First-principles data

When a (100)-oriented surface of CsRb₂MgBr₅ (No. 71) (7.9 Å thick layer) is calculated with HSE06, the ionization potential (IP) is 5.9 eV. We ran AM05 on the (11-20) surface of CsInBiH (P3m1) (9.5 Å film) and found that its ionization potential (IP) is 3.4 eV. When a (100)-oriented surface of In₃GaAl₂N₆ (No. 5) (5.0 Å thick layer) is calculated with HSE06, the ionization potential (IP) is 5.6 eV. We ran PBEsol on a (010)-oriented surface of Cd₅S₃SeTe (No. 44) (4.3 Å thick layer) and found that its ionization potential (IP) is 5.3 eV. When the (101) surface of Cs2SeF4Cl2 (I4/m) (11.6 Å film) is calculated with LDA, the ionization potential (IP) is 6.4 eV. When the neutral V_Y defect in a sheet of YInI₆ (simulation box of 32 atoms) is calculated with PBEsol, the ionization potential (IP) is 6.1 eV. We ran HSEsol on a (101̄0)-oriented surface of BaZrO₃ (No. 167) (5.1 Å thick layer) and found that its ionization potential (IP) is 5.3 eV. We ran vdW-DF-C09 on a (010)-oriented surface of KCNS (No. 57) (16.4 Å thick layer) and found that its ionization potential (IP) is 5.8 eV. When a (001)-oriented surface of IrIn₂O₆ (No. 136) (9.8 Å thick layer) is calculated with HSE06, the ionization potential (IP) is 5.6 eV. We ran r²SCAN+rVV10 on a sheet of VOBr2 (Immm) (3 layers) and found that its ionization potential (IP) is 6.6 eV. When a (110)-oriented surface of ordered Hg₀.₅Zn₀.₅Se (No. 122) (8.3 Å thick layer) is calculated with HSE06, the ionization potential (IP) is 6.1 eV. When a sheet of Ca2CdI6 (P-31m) (1 layer) is calculated with TASK, the ionization potential (IP) is 7.2 eV.